First-principles data

formula	system	functional	remark	ε(0/-1) − E$_{VBM}$, 4H-SiC [eV]
V_Si near the interface of SiO$_{2}$ on the 4H polytype of SiC, (1-100) face	interface 2, site 1.1 Å inside 4H-SiC, with 3 C and 1 O nearest neighbours bonded	TASK	one site in one model; a metastable level in HSE06; the defect moves or rebonds away from this site; includes a wider rearrangement of the stack; its rebonding leaves an atom further out short of a bond; a broken-symmetry spin state; the same calculation in HSE06 missed its lab check	1.16